Simulation summary

Crystal & Symmetry & System & Functional & Remark & Result \\
\hline
zinc-blende Si$_{0.5}$Ge$_{0.5}$ & F-43m & iron interstitial, an ordered alloy, charge +1, spin 3/2, about C3v symmetry, nucleus: Ge with 4 Si at 2.40 to 2.47 Å and 1 Fe at 2.78 Å, 2.78 Å from the atom with the most spin, mean of 3 alike & PBEsol on HSE06 geometries & - & net unpaired spin inside the atomic Voronoi polyhedron 0.009 electrons \\
amorphous SiO2 with 4.1 OH per nm² & - & full inhibitor layer of 3-hexyne (bound by hexyne + H* → C6H11*), 1.45 nm² cell, 3.4 molecules per nm² & rev-vdW-DF2//r²SCAN+rVV10 & r2SCAN+rVV10 missed its lab check on layers' densities and losses; one patch of a glass that a learned potential made; the slab has a lower form; this layer may not form & mean ΔE$_{r}$ per molecule -1.37 eV \\
amorphous In-Ga-Zn oxide (In:Ga:Zn = 2:2:1) & - & Zn atom (bonded to 4 O at 1.95 to 2.01 Å), defect-free, quenched sample 5 & HSE06 on r²SCAN geometries & such values missed their lab check; a learned potential made the glass & C_Q(⁶⁷Zn) 19.2 MHz \\
the gas-phase reaction BiH2(NCO) → BiH2 + NCO & - & - & a collision-limit estimate on r²SCAN-D4//PBE0-D3(BJ) & not checked against measurements & log₁₀ of the upper-bound high-pressure-limit rate coefficient in s⁻¹ at 200 °C -12.3; log₁₀ of the upper-bound high-pressure-limit rate coefficient in s⁻¹ at 300 °C -7.1; log₁₀ of the upper-bound high-pressure-limit rate coefficient in s⁻¹ at 400 °C -3.4 \\
C dangling bond (backed by three C, a C on a Si site of the top layer) with added OH near the interface of SiO2 on the polar faces of 4H-SiC (model 4) & - & Si-face (0001) 4H-SiC under study at interface 1 with SiO$_{2}$, defect depth 1.1 Å in the 4H-SiC & r²SCAN & one site in one model; shallow levels aren't counted; a lower structure may be missing & most stable charge state from the VBM to the CBM of 4H-SiC 0.00 e \\
(Mg, Zr)-codoped w-AlN with Mg on 8.33% and Zr on 8.33% of cation sites & - & (0001)-oriented film at -3% biaxial strain, single Al$_{40}$Mg$_{4}$Zr$_{4}$N$_{48}$ special quasirandom structure, monodomain & r²SCAN+rVV10 & not checked against measurements & stiffness coefficient C11 397 GPa; stiffness coefficient C12 179 GPa; stiffness coefficient C13 122 GPa; stiffness coefficient C33 385 GPa; stiffness coefficient C44 89 GPa \\
AlN(0001), with three F for every four top Al atoms & - & Al atom (in C2H6Al; bonded to 2 C, and to 2 F of the surface) of reacted AlMe2Cl (split into C2H6Al (on Al and F) and Cl (on Al)), coverage 1.00 per nm² & r²SCAN on r²SCAN+rVV10 geometries & the slab has an unscreened polarization field; other products may be lower & Al Bader charge (ground state) 2.40 e; Al Bader charge (core-hole state, incl. hole charge) 2.64 e; number of electrons gained by the adsorbate on core-hole formation from Bader analysis, which overestimates the charge transfer 0.22 \\
an adlayer of NH on Mo/Si-terminated tetragonal MoSi2(110) & - & 1.25 nm² cell & r²SCAN+rVV10//rev-vdW-DF2 & not checked against measurements; the surface itself rearranges; at best metastable in rev-vdW-DF2; may be too high, as it was run without spin; may be far too high, as forms that rebuild the surface were set aside & E$_{f}$ per adsorbate at 13.6 nm⁻² (average, referenced to NH$_{3}$(g) and H$_{2}$(g)) 0.06 eV \\